Computed values

Q: What does r²SCAN+rVV10 give for Pm-3m ScPt3(100) on P63/mmc LiO(10-10), fit 3?
A: The shortest interatomic distance across the interface is 1.96 Å and the interface dipole barrier is 2.92 eV.

Task: estimate the r²SCAN+rVV10 result for cubic ScAs(100)/tetragonal Zn$_{3}$P$_{2}$(001) (remark: this method failed a lab check: work of separation).
Answer: ideal work of separation (W$_{sep}$) 0.949 J/m2

Q: What does r²SCAN+rVV10 give for monoclinic Pd$_{5}$B$_{2}$(100)/trigonal GeO$_{2}$(10$\bar{1}$0)?
A: The shortest interatomic distance across the interface is 1.33 Å.

Q: What does r²SCAN+rVV10 give for pyrochlore-type La$_{2}$Zr$_{2}$O$_{7}$(110)/tetragonal Ba$_{3}$SiO$_{5}$(112)?
A: The ideal work of separation (W$_{sep}$) is 0.936 J/m2, the shortest interatomic distance across the interface is 2.25 Å and the interface dipole barrier is 2.22 eV.

Task: estimate the r²SCAN+rVV10 with HSE06 band edges result for Pd(001) on a LaAlO$_{3}$(11$\bar{2}$0) substrate.
Answer: barrier height Φ$_{Bn}$ 2.20 eV

Q: What does HSE06+SOC give for Ge/Si0.875Ge0.125 on Ge(001)?
A: The conduction band lineup (Si$_{0.875}$Ge$_{0.125}$ measured from Ge) is -0.674 eV, the valence band lineup (Ge measured from Si$_{0.875}$Ge$_{0.125}$) is 0.452 eV, the calculated E$_{g}$(Ge) is 0.716 eV and the calculated E$_{g}$(Si$_{0.875}$Ge$_{0.125}$) is 0.494 eV.

Q: What does r²SCAN+rVV10 with HSE06 band edges give for the hexagonal CuAlO$_{2}$(10$\bar{1}$0)/tetragonal SrWO$_{4}$(001) interface?
A: The valence band lineup (CuAlO$_{2}$ measured from SrWO$_{4}$) is 2.14 eV and the conduction band lineup (CuAlO$_{2}$ measured from SrWO$_{4}$) is -0.310 eV.

Q: What does r²SCAN+rVV10 with HSE06 band edges give for the monoclinic V$_{2}$O$_{5}$(001)/cubic SnF$_{3}$(111) interface?
A: The valence band lineup (V$_{2}$O$_{5}$ measured from SnF$_{3}$) is -2.03 eV and the conduction band lineup (V$_{2}$O$_{5}$ measured from SnF$_{3}$) is -3.17 eV.

Task: estimate the r²SCAN+rVV10 with HSE06 band edges result for ZrSe$_{3}$ monolayer contacted by Pt(100) (remark: the sheet didn't stay whole; this method failed a lab check: a barrier's change between two contacts, against spectra).
Answer: barrier height Φ$_{Bn}$ 0.247 eV and barrier height Φ$_{Bp}$ 0.977 eV

Task: estimate the r²SCAN+rVV10 result for Fd-3m MgRh2O4(110) on F-43m InP(110).
Answer: ideal work of separation (W$_{sep}$) 2.55 J/m2, shortest interatomic distance across the interface 1.63 Å and interface dipole barrier -0.383 eV

Task: estimate the r²SCAN+rVV10 result for orthorhombic PtGe(101)/rhombohedral MoS$_{2}$(0001) (remark: this method failed a lab check: work of separation).
Answer: ideal work of separation (W$_{sep}$) 0.740 J/m2

Task: estimate the r²SCAN+rVV10 result for monoclinic ScTaO$_{4}$(110)/orthorhombic Cs$_{2}$S$_{3}$(010).
Answer: ideal work of separation (W$_{sep}$) 0.638 J/m2, shortest interatomic distance across the interface 2.61 Å and interface dipole barrier 2.17 eV